Calculated properties

ZnSe (P63/mmc) / SevenNet-l3i5 (machine-learned potential) / enthalpy of formation -0.41 eV per atom [experiment: ZnSe (F-43m): formation enthalpy -163 kJ/mol, or -0.846 eV/atom]